Computed values

When ordered Ba₀.₅Ca₀.₅CuSi [P3̄m1] is calculated with DFT-r2SCAN, the K_0 is 62 GPa.

We ran DFT-r2SCAN on FeMo₃NPt [P2₁3] and found that its molybdenum electric field gradient (V_zz) is 6.52 ×10²¹ V/m², its quadrupole asymmetry parameter for molybdenum is 0.27, its Mo quadrupolar coupling magnitude is 3.47 MHz, its highest NQR transition frequency for Mo is 1.03 MHz, its iron electric field gradient (V_zz) is -1.06 ×10²¹ V/m² and its quadrupole asymmetry parameter for iron is 0.00.

When MnPtZn [Imm2] is calculated with DFT-r2SCAN (remark: metallic, and in good metals electrons carry most of the heat), the bulk/shear modulus ratio is 2.52, the longitudinal elastic wave velocity (v_l) is 4.38 km s⁻¹, the transverse wave speed c_T is 2.23 km s⁻¹, the average speed of sound is 2.50 km s⁻¹, the θ_Debye is 306 K and the minimum lattice thermal conductivity κ_min is 0.83 W/m-K.

We ran GW (G0W0 from r2SCAN) on Mg₄NiO₅ [C2/m] and found that its computed minimum vertical gap between the valence and conduction bands is 5.82 eV, its computed fundamental gap including spin–orbit effects is 5.76 eV, its energy separation between the spin-up and spin-down valence band maxima is 0.18 eV, its energy separation between the spin-up and spin-down conduction band minima is 0.00 eV, its quasiparticle residue at the top of the valence band is 0.70 and its Z_CBM is 0.70.

We ran DFT-r2SCAN on BaBeO₄Si [Cm] and found that its electron DOS mass m_de is 0.51 m₀, its effective density of states in the conduction band at 300 K is 9.3e+18 per cm³, its energy difference between the first and second conduction bands is 2.24 eV, its effective hole mass is 2.0 m₀, its effective hole mass for density of states calculations is 3.9 m₀ and its effective density of states in the valence band at 300 K is 2e+20 per cm³.

We ran DFT-r2SCAN on BaGe₂Pt₂ [C2/c] and found that its average Bader volume per Ba atom is 28.1 Å³, its average Bader volume per Pt atom is 26.2 Å³ and its average Bader volume per Ge atom is 18.0 Å³.

We ran DFT-r2SCAN on AsC₂Sc₆Se₃ [C2/m] and found that its mean net atomic charge of Sc from Bader analysis is 1.71 e, its mean net atomic charge of C from Bader analysis is -2.24 e, its mean net atomic charge of As from Bader analysis is -1.70 e and its mean net atomic charge of Se from Bader analysis is -1.36 e.

When ordered VOI₀.₅Br₀.₅ [Pmm2] is calculated with r2SCAN+U+rVV10 shifted to the HSE06 gap, the long-wavelength refractive index is 2.23, the electronic dielectric constant is 4.99, the refractive index at a wavelength of 589 nm is 2.45, the birefringence Δn at long wavelengths is 0.231, the birefringence at a wavelength of 589 nm is 0.440 and the lowest photon energy with direct absorption coefficient α_dir ≥ 1 μm⁻¹ is 2.06 eV.

When Rb2RuTe3O12 [R-3m] is calculated with DFT-r2SCAN, the energy separation to the next valence band of the same spin is 0.53 eV.

When Cu₅GeSn [P4/mmm] is calculated with DFT-r2SCAN, the ε′(633 nm) is -4.0 and the imaginary permittivity ε″ at 633 nm is 8.2.

When Cs₂CuO₁₂U₃ [R3̄m] is calculated with DFT-r2SCAN, the m(Cu) is 0.86 μ_B and the m(U) is 0.03 μ_B.

When Ag₄Au₄Ge [I4/mmm] is calculated with DFT-r2SCAN, the silver electric field gradient (V_zz) is 1.91 ×10²¹ V/m², the quadrupole asymmetry parameter for silver is 0.98, the germanium electric field gradient (V_zz) is -1.91 ×10²¹ V/m², the quadrupole asymmetry parameter for germanium is 0.00, the Ge quadrupolar coupling magnitude is 9.04 MHz and the highest NQR transition frequency for Ge is 1.51 MHz.

When Br₆Na₂PuTl [R3] is calculated with r2SCAN+U, the m(Pu) is 4.82 μ_B.

When Au₂La₅Pd [Pbam] is calculated with DFT-r2SCAN, the palladium electric field gradient (V_zz) is -8.03 ×10²¹ V/m², the quadrupole asymmetry parameter for palladium is 0.23, the Pd quadrupolar coupling magnitude is 128 MHz and the highest NQR transition frequency for Pd is 38.1 MHz.

We ran DFT-r2SCAN on Ga₃Zn₅ [Cmmm] and found that its reflectance trough wavelength is 650 nm and its R_min at the reflectivity dip is 82 %.

When Br₂Ca₆HN₃ [P3̄m1] is calculated with DFT-HSE06, the computed band gap is 3.31 eV.

We ran DFT-r2SCAN on CaMnB4 [Cmmm] and found that its absorptive part of the interband relative permittivity at 0.5 eV is 18, its absorptive part of the interband relative permittivity at 0.75 eV is 19, its absorptive part of the interband relative permittivity at 1 eV is 10, its absorptive part of the interband relative permittivity at 1.25 eV is 13, its absorptive part of the interband relative permittivity at 1.5 eV is 15 and its absorptive part of the interband relative permittivity at 2 eV is 21.

We ran DFT-r2SCAN on C₄N₈NdRbSi [I4̄] (remark: 4f levels left out) and found that its computed minimum vertical gap between the valence and conduction bands is 4.71 eV.

We ran DFT-r2SCAN on Al₅NiZr [P4/mmm] and found that its shear modulus μ is 73.8 GPa, its Young's modulus of elasticity is 183 GPa, its Poisson's ratio σ is 0.24, its density is 4.20 g/cm³, its B is 117 GPa and its universal elastic anisotropy index is 0.18.

When MgMoRh₆ [P4/mmm] is calculated with DFT-r2SCAN, the worst-axis ρ_0λ is 9.23 ×10⁻¹⁶ Ω m².

When HfN₅Sc₅ [C2/m] is calculated with DFT-HSE06, the computed band gap is 0.00 eV.

When Na2LiVBr6 [R3] is calculated with r2SCAN+U+rVV10, the computed band gap is 1.35 eV.

When Co₂Ni₃Pt [R3̄m] is calculated with DFT-r2SCAN, the modulus of the Co atomic spin moment with SO coupling is 2.07 μ_B, the modulus of the Ni atomic spin moment with SO coupling is 0.83 μ_B, the modulus of the Pt atomic spin moment with SO coupling is 0.35 μ_B and the net spin magnetisation including spin-orbit coupling is 6.50 μB per formula unit.

When CsRb2PuCl5 [Immm] is calculated with DFT-HSE06, the computed minimum vertical gap between the valence and conduction bands is 0.73 eV.

When BaCuLa₂O₅ [I4cm] is calculated with r2SCAN+U, the magnetization M is 0.11 μ_B/atom. Experiment gives BaCuLa2O5 (La 422-phase, tetragonal P4/mbm) a saturation moment per atom of 0.95 μB (per Cu atom).

When AsGe₂La₆Se₃ [C2/m] is calculated with r2SCAN+rVV10, the worst-axis ρ_0λ is 51.3 ×10⁻¹⁶ Ω m².

When Cl₆NaNbRb [P3̄1c] is calculated with r2SCAN+rVV10, the in-plane electron effective mass m*_ab is 5.3 m₀ and the effective mass of electrons along the crystallographic c axis is 9.2 m₀.

We ran GW (G0W0 from r2SCAN) on MgNaSb [P4/nmm] and found that its computed minimum vertical gap between the valence and conduction bands is 2.20 eV, its quasiparticle residue at the top of the valence band is 0.77, its Z_CBM is 0.78, its computed fundamental gap including spin–orbit effects is 1.88 eV and its computed minimum direct band gap with spin-orbit coupling is 2.01 eV.

We ran DFT-r2SCAN on CaGeZn [P6̄m2] and found that its Fermi-level DOS projected onto Ca 3d orbitals (per eV per Ca atom) is 0.36, its Fermi-level DOS projected onto Zn 3d orbitals (per eV per Zn atom) is 0.008, its Fermi-level DOS projected onto Ge 4s orbitals (per eV per Ge atom) is 0.004 and its Fermi-level DOS projected onto Ge 4p orbitals (per eV per Ge atom) is 0.18.

When Y6CTe5 [C2/m] is calculated with r2SCAN+rVV10, the unscreened Drude plasma energy is 2.86 eV, the minimum unscreened plasma energy over polarizations is 2.74 eV, the lowest-energy plasmon is 0.93 eV, the width of the transparency window above the plasmon is 0.00 eV, the solar-weighted absorptance of an optically thick sample is 66 % and the visible light transmission (VLT) through a 10 nm film is 67 %.

We ran DFT-r2SCAN on PdRh₃Zr₄ [Pm] and found that its E_f is -0.82 eV atom⁻¹.

When HfIn₃Ir₂Zr₂ [Amm2] is calculated with DFT-r2SCAN, the 5d-projected electron count per Hf site in the occupied bands is 3.0, the occupied Hf 5d band center relative to the Fermi level is -2.92 eV, the 4d-projected electron count per Zr site in the occupied bands is 3.0, the occupied Zr 4d band center relative to the Fermi level is -2.72 eV, the 5d-projected electron count per Ir site in the occupied bands is 8.0 and the occupied Ir 5d band center relative to the Fermi level is -3.27 eV.